gaseous NiClBr, name: bromochloronickel
functional: binary-encounter-Bethe (BEB) theory on Hartree-Fock orbitals with an ωB97M-V threshold
remark: not checked against measurements; Hartree-Fock's electronic state may differ from DFT's
Maxwell-averaged electron ionisation rate coefficient ⟨σv⟩ at Te = 2 eV: 2.3e-16 m³/s
Maxwell-averaged electron ionisation rate coefficient ⟨σv⟩ at Te = 3 eV: 2.1e-15 m³/s
Maxwell-averaged electron ionisation rate coefficient ⟨σv⟩ at Te = 5 eV: 1.4e-14 m³/s
Maxwell-averaged electron ionisation rate coefficient ⟨σv⟩ at Te = 10 eV: 7.3e-14 m³/s

gaseous SnH3(OiPr), name: trihydrido(isopropoxo)tin
functional: binary-encounter-Bethe (BEB) theory on Hartree-Fock orbitals with an ωB97M-V threshold
remark: not checked against measurements
Maxwell-averaged electron ionisation rate coefficient ⟨σv⟩ at Te = 2 eV: 2.6e-16 m³/s
Maxwell-averaged electron ionisation rate coefficient ⟨σv⟩ at Te = 3 eV: 2.4e-15 m³/s
Maxwell-averaged electron ionisation rate coefficient ⟨σv⟩ at Te = 5 eV: 1.7e-14 m³/s
Maxwell-averaged electron ionisation rate coefficient ⟨σv⟩ at Te = 10 eV: 9.5e-14 m³/s

gaseous tBuI, name: tert-butyl iodide
functional: binary-encounter-Bethe (BEB) theory on Hartree-Fock orbitals with an ωB97M-V threshold
remark: not checked against measurements
Maxwell-averaged electron ionisation rate coefficient ⟨σv⟩ at Te = 2 eV: 7.9e-16 m³/s
Maxwell-averaged electron ionisation rate coefficient ⟨σv⟩ at Te = 3 eV: 5.2e-15 m³/s
Maxwell-averaged electron ionisation rate coefficient ⟨σv⟩ at Te = 5 eV: 2.8e-14 m³/s
Maxwell-averaged electron ionisation rate coefficient ⟨σv⟩ at Te = 10 eV: 1.3e-13 m³/s

gaseous Hdmamp, name: 1-dimethylamino-2-methyl-2-propanol
functional: binary-encounter-Bethe (BEB) theory on Hartree-Fock orbitals with an ωB97M-V threshold
remark: not checked against measurements
Maxwell-averaged electron ionisation rate coefficient ⟨σv⟩ at Te = 2 eV: 3.7e-16 m³/s
Maxwell-averaged electron ionisation rate coefficient ⟨σv⟩ at Te = 3 eV: 2.9e-15 m³/s
Maxwell-averaged electron ionisation rate coefficient ⟨σv⟩ at Te = 5 eV: 2e-14 m³/s
Maxwell-averaged electron ionisation rate coefficient ⟨σv⟩ at Te = 10 eV: 1.2e-13 m³/s

gaseous CF3SF5, name: trifluoromethylsulfur pentafluoride
functional: binary-encounter-Bethe (BEB) theory on Hartree-Fock orbitals with an ωB97M-V threshold
remark: not checked against measurements; its ionization threshold is unsure
Maxwell-averaged electron ionisation rate coefficient ⟨σv⟩ at Te = 2 eV: 9.5e-18 m³/s
Maxwell-averaged electron ionisation rate coefficient ⟨σv⟩ at Te = 3 eV: 1.9e-16 m³/s
Maxwell-averaged electron ionisation rate coefficient ⟨σv⟩ at Te = 5 eV: 2.9e-15 m³/s
Maxwell-averaged electron ionisation rate coefficient ⟨σv⟩ at Te = 10 eV: 3.1e-14 m³/s

gaseous AlMe3(SMe2), name: (dimethyl sulfide)trimethylaluminium
functional: binary-encounter-Bethe (BEB) theory on Hartree-Fock orbitals with an ωB97M-V threshold
remark: not checked against measurements
Maxwell-averaged electron ionisation rate coefficient ⟨σv⟩ at Te = 2 eV: 7e-16 m³/s
Maxwell-averaged electron ionisation rate coefficient ⟨σv⟩ at Te = 3 eV: 5.2e-15 m³/s
Maxwell-averaged electron ionisation rate coefficient ⟨σv⟩ at Te = 5 eV: 3.2e-14 m³/s
Maxwell-averaged electron ionisation rate coefficient ⟨σv⟩ at Te = 10 eV: 1.6e-13 m³/s

gaseous Al(OiPr)3, name: triisopropoxoaluminium
functional: binary-encounter-Bethe (BEB) theory on Hartree-Fock orbitals with an ωB97M-V threshold
remark: not checked against measurements
Maxwell-averaged electron ionisation rate coefficient ⟨σv⟩ at Te = 2 eV: 4e-16 m³/s
Maxwell-averaged electron ionisation rate coefficient ⟨σv⟩ at Te = 3 eV: 3.9e-15 m³/s
Maxwell-averaged electron ionisation rate coefficient ⟨σv⟩ at Te = 5 eV: 3e-14 m³/s
Maxwell-averaged electron ionisation rate coefficient ⟨σv⟩ at Te = 10 eV: 1.8e-13 m³/s

gaseous NbOBr2, name: dibromooxoniobium
functional: binary-encounter-Bethe (BEB) theory on Hartree-Fock orbitals with an ωB97M-V threshold
remark: not checked against measurements; Hartree-Fock's electronic state may differ from DFT's
Maxwell-averaged electron ionisation rate coefficient ⟨σv⟩ at Te = 2 eV: 3e-16 m³/s
Maxwell-averaged electron ionisation rate coefficient ⟨σv⟩ at Te = 3 eV: 2.6e-15 m³/s
Maxwell-averaged electron ionisation rate coefficient ⟨σv⟩ at Te = 5 eV: 1.8e-14 m³/s
Maxwell-averaged electron ionisation rate coefficient ⟨σv⟩ at Te = 10 eV: 9.2e-14 m³/s

gaseous Si(SH)4, name: tetrakis(sulfanyl)silane
functional: binary-encounter-Bethe (BEB) theory on Hartree-Fock orbitals with an ωB97M-V threshold
remark: not checked against measurements
Maxwell-averaged electron ionisation rate coefficient ⟨σv⟩ at Te = 2 eV: 6e-16 m³/s
Maxwell-averaged electron ionisation rate coefficient ⟨σv⟩ at Te = 3 eV: 4.8e-15 m³/s
Maxwell-averaged electron ionisation rate coefficient ⟨σv⟩ at Te = 5 eV: 3e-14 m³/s
Maxwell-averaged electron ionisation rate coefficient ⟨σv⟩ at Te = 10 eV: 1.4e-13 m³/s

gaseous Ge(OH)(hfac), name: (hexafluoroacetylacetonato)(hydroxo)germanium
functional: binary-encounter-Bethe (BEB) theory on Hartree-Fock orbitals with an ωB97M-V threshold
remark: not checked against measurements
Maxwell-averaged electron ionisation rate coefficient ⟨σv⟩ at Te = 2 eV: 2.1e-16 m³/s
Maxwell-averaged electron ionisation rate coefficient ⟨σv⟩ at Te = 3 eV: 1.8e-15 m³/s
Maxwell-averaged electron ionisation rate coefficient ⟨σv⟩ at Te = 5 eV: 1.4e-14 m³/s
Maxwell-averaged electron ionisation rate coefficient ⟨σv⟩ at Te = 10 eV: 8.9e-14 m³/s

gaseous Ni(dmap)2, name: bis(1-dimethylamino-2-propoxo)nickel
functional: binary-encounter-Bethe (BEB) theory on Hartree-Fock orbitals with an ωB97M-V threshold
remark: not checked against measurements; Hartree-Fock's electronic state may differ from DFT's
Maxwell-averaged electron ionisation rate coefficient ⟨σv⟩ at Te = 2 eV: 9.9e-16 m³/s
Maxwell-averaged electron ionisation rate coefficient ⟨σv⟩ at Te = 3 eV: 6.3e-15 m³/s
Maxwell-averaged electron ionisation rate coefficient ⟨σv⟩ at Te = 5 eV: 3.8e-14 m³/s
Maxwell-averaged electron ionisation rate coefficient ⟨σv⟩ at Te = 10 eV: 2.1e-13 m³/s

gaseous WCl5(OiPr), name: pentachloro(isopropoxo)tungsten
functional: binary-encounter-Bethe (BEB) theory on Hartree-Fock orbitals with an ωB97M-V threshold
remark: not checked against measurements; Hartree-Fock's electronic state may differ from DFT's
Maxwell-averaged electron ionisation rate coefficient ⟨σv⟩ at Te = 2 eV: 4.3e-16 m³/s
Maxwell-averaged electron ionisation rate coefficient ⟨σv⟩ at Te = 3 eV: 4.2e-15 m³/s
Maxwell-averaged electron ionisation rate coefficient ⟨σv⟩ at Te = 5 eV: 3.2e-14 m³/s
Maxwell-averaged electron ionisation rate coefficient ⟨σv⟩ at Te = 10 eV: 1.8e-13 m³/s

gaseous GeCl4(py), name: tetrachloro(pyridine)germanium
functional: binary-encounter-Bethe (BEB) theory on Hartree-Fock orbitals with an ωB97M-V threshold
remark: not checked against measurements
Maxwell-averaged electron ionisation rate coefficient ⟨σv⟩ at Te = 2 eV: 4.1e-16 m³/s
Maxwell-averaged electron ionisation rate coefficient ⟨σv⟩ at Te = 3 eV: 4.1e-15 m³/s
Maxwell-averaged electron ionisation rate coefficient ⟨σv⟩ at Te = 5 eV: 3e-14 m³/s
Maxwell-averaged electron ionisation rate coefficient ⟨σv⟩ at Te = 10 eV: 1.7e-13 m³/s

gaseous SF4Br, name: bromotetrafluorosulfur
functional: binary-encounter-Bethe (BEB) theory on Hartree-Fock orbitals with an ωB97M-V threshold
remark: not checked against measurements; a species has a lower, rearranged form
Maxwell-averaged electron ionisation rate coefficient ⟨σv⟩ at Te = 2 eV: 1.6e-16 m³/s
Maxwell-averaged electron ionisation rate coefficient ⟨σv⟩ at Te = 3 eV: 1.4e-15 m³/s
Maxwell-averaged electron ionisation rate coefficient ⟨σv⟩ at Te = 5 eV: 9.6e-15 m³/s
Maxwell-averaged electron ionisation rate coefficient ⟨σv⟩ at Te = 10 eV: 5.5e-14 m³/s

gaseous RhH, name: rhodium monohydride
functional: binary-encounter-Bethe (BEB) theory on Hartree-Fock orbitals with an ωB97M-V threshold
remark: not checked against measurements; Hartree-Fock's electronic state may differ from DFT's
Maxwell-averaged electron ionisation rate coefficient ⟨σv⟩ at Te = 2 eV: 3.8e-16 m³/s
Maxwell-averaged electron ionisation rate coefficient ⟨σv⟩ at Te = 3 eV: 2.4e-15 m³/s
Maxwell-averaged electron ionisation rate coefficient ⟨σv⟩ at Te = 5 eV: 1.3e-14 m³/s
Maxwell-averaged electron ionisation rate coefficient ⟨σv⟩ at Te = 10 eV: 5.5e-14 m³/s

gaseous Rh(CO)3, name: tricarbonylrhodium
functional: binary-encounter-Bethe (BEB) theory on Hartree-Fock orbitals with an ωB97M-V threshold
remark: not checked against measurements; Hartree-Fock's electronic state may differ from DFT's
Maxwell-averaged electron ionisation rate coefficient ⟨σv⟩ at Te = 2 eV: 3.9e-16 m³/s
Maxwell-averaged electron ionisation rate coefficient ⟨σv⟩ at Te = 3 eV: 2.6e-15 m³/s
Maxwell-averaged electron ionisation rate coefficient ⟨σv⟩ at Te = 5 eV: 1.5e-14 m³/s
Maxwell-averaged electron ionisation rate coefficient ⟨σv⟩ at Te = 10 eV: 7.7e-14 m³/s